{"formula": "PtFeO2(11-20) surface", "sg": "No. 166", "case": "slab thickness = 8.3 Å", "xc": "PBEsol", "electronic DOS in a window of about ±0.2 eV centered on the Fermi energy [states/eV per atom]": 0.844, "spin polarization near EF [%]": -22.91, "max. atomic spin moment ms [μB]": 2.813}
{"formula": "LaTiSb2", "sg": "No. 129", "xc": "r2SCAN+SOC", "electronic DOS in a window of about ±0.2 eV centered on the Fermi energy [states/eV per atom]": 0.715}
{"formula": "Mn5Ge", "sg": "Cmmm", "xc": "optB86b-vdW+SOC", "electronic DOS in a window of about ±0.2 eV centered on the Fermi energy [states/eV per atom]": 1.126, "max. atomic spin moment ms [μB]": 2.423, "largest orbital moment magnitude on any atom [μB]": 0.011}
{"formula": "Ni5Ga6(001) surface", "sg": "No. 71", "case": "slab thickness = 11.9 Å", "xc": "HSE06", "electronic DOS in a window of about ±0.2 eV centered on the Fermi energy [states/eV per atom]": 0.318}
{"formula": "Ag5SF4", "sg": "No. 87", "xc": "vdW-DF-cx", "electronic DOS in a window of about ±0.2 eV centered on the Fermi energy [states/eV per atom]": 0.470}
{"formula": "TiW4(110) surface", "sg": "No. 87", "case": "slab thickness = 10.0 Å", "xc": "mBEEF", "electronic DOS in a window of about ±0.2 eV centered on the Fermi energy [states/eV per atom]": 0.904}
{"formula": "Fe2PtNi", "sg": "No. 119", "xc": "TM", "electronic DOS in a window of about ±0.2 eV centered on the Fermi energy [states/eV per atom]": 0.830, "Fermi-surface average of vF [10⁵ m/s]": 3.173, "spin polarization near EF [%]": -62.30, "max. atomic spin moment ms [μB]": 2.816}
{"formula": "Pd2Al(100) surface", "sg": "No. 139", "case": "slab thickness = 13.2 Å", "xc": "HISS", "remark": "doubtful", "electronic DOS in a window of about ±0.2 eV centered on the Fermi energy [states/eV per atom]": 0.336}
{"formula": "SrPdAuSi2", "sg": "I-4m2", "xc": "r2SCAN+rVV10", "electronic DOS in a window of about ±0.2 eV centered on the Fermi energy [states/eV per atom]": 0.417}
{"formula": "Pt2Ag3", "sg": "I4/mmm", "case": "(101) surface, 8.3 Å film", "xc": "v2-sregTM", "electronic DOS in a window of about ±0.2 eV centered on the Fermi energy [states/eV per atom]": 0.520}
{"formula": "AgIn4", "sg": "I4/m", "case": "(100) surface, 3.4 Å film", "xc": "HSE06", "remark": "doubtful", "electronic DOS in a window of about ±0.2 eV centered on the Fermi energy [states/eV per atom]": 0.593}
{"formula": "TiAgAl2", "sg": "No. 99", "xc": "PBEsol", "electronic DOS in a window of about ±0.2 eV centered on the Fermi energy [states/eV per atom]": 0.558, "Fermi-surface average of vF [10⁵ m/s]": 3.840, "shear modulus (VRH average) [GPa]": 33.69, "isotropic Young's modulus in the Voigt–Reuss–Hill (VRH) scheme [GPa]": 91.55, "elastic stiffness constant C11 [GPa]": 153.3, "elastic stiffness constant C12 [GPa]": 76.52}
{"formula": "Au2Ga2Sb", "sg": "No. 194", "xc": "HISS+SOC", "electronic DOS in a window of about ±0.2 eV centered on the Fermi energy [states/eV per atom]": 0.279}
{"formula": "Sc2Pd2Ga(001) surface", "sg": "No. 71", "case": "slab thickness = 11.5 Å", "xc": "HISS", "electronic DOS in a window of about ±0.2 eV centered on the Fermi energy [states/eV per atom]": 0.444}
{"formula": "MgAg2TeSe4(110) surface", "sg": "No. 74", "case": "slab thickness = 11.1 Å", "xc": "HSE06", "electronic DOS in a window of about ±0.2 eV centered on the Fermi energy [states/eV per atom]": 0.277}
{"formula": "SnGe2(001) surface", "sg": "No. 63", "case": "10.3-Å-thick slab passivated with hydrogen", "xc": "rVV10", "electronic DOS in a window of about ±0.2 eV centered on the Fermi energy [states/eV per atom]": 0.068}
{"formula": "NbSn2S6", "sg": "No. 12", "xc": "r2SCAN+rVV10", "electronic DOS in a window of about ±0.2 eV centered on the Fermi energy [states/eV per atom]": 0.218}
{"formula": "Hf2NbGa", "case": "(110) surface slab, approximately 7 Å thick, with Al on the outermost Ga sites", "xc": "r2SCAN", "electronic DOS in a window of about ±0.2 eV centered on the Fermi energy [states/eV per atom]": 1.030}
{"formula": "MgYAu4Zn2(11-20) surface", "sg": "No. 166", "case": "slab thickness = 9.0 Å", "xc": "HSE06", "electronic DOS in a window of about ±0.2 eV centered on the Fermi energy [states/eV per atom]": 0.386}
{"formula": "BaPd2Al(100) surface", "sg": "No. 59", "case": "slab thickness = 4.3 Å", "xc": "PBEsol", "electronic DOS in a window of about ±0.2 eV centered on the Fermi energy [states/eV per atom]": 0.271}
{"formula": "SrCa2Cu9(100) surface", "sg": "No. 12", "case": "slab thickness = 4.2 Å", "xc": "r2SCAN", "remark": "doubtful: the k-mesh, or the interpolation on it, may be too coarse", "electronic DOS in a window of about ±0.2 eV centered on the Fermi energy [states/eV per atom]": 0.331}
{"formula": "UOSe(100) surface", "sg": "No. 129", "case": "slab thickness = 3.8 Å", "xc": "PBEsol+SOC", "remark": "doubtful", "electronic DOS in a window of about ±0.2 eV centered on the Fermi energy [states/eV per atom]": 1.501}
{"formula": "Mo2Pd3", "case": "(001) surface slab, ~10 Å slab cut parallel to {100} of the cubic parent structure, with Ni occupying the outermost Pd sites", "xc": "r2SCAN", "electronic DOS in a window of about ±0.2 eV centered on the Fermi energy [states/eV per atom]": 1.027}
{"formula": "Nb4Ru5Ir", "sg": "P-1", "case": "(100) surface, 8.9 Å film", "xc": "PBEsol", "electronic DOS in a window of about ±0.2 eV centered on the Fermi energy [states/eV per atom]": 0.748}